N8 Sc3 Ti5 in R-3m by PET-MAD-S 1.6 (machine-learned potential) => elastic stiffness c44 184.8 GPa, Poisson's ratio (Hill) 0.220
Nb2 Ru1 Ta2 in I4/mmm by r²SCAN+rVV10 => cell volume per atom 16.8 Å^3/atom
Sb3 Zr5 in P63/mcm, neutral zirconium vacancy (VZr) (5-fold site), periodic cell with 32 atoms by LDA => DOS within ~0.4 eV of EF 0.759 states/eV per atom
A15 Ti3Pd, titanium-site niobium (NbTi), sublattice concentration 1/24 by r²SCAN => DOS within ~0.4 eV of EF 1.196 states/eV per atom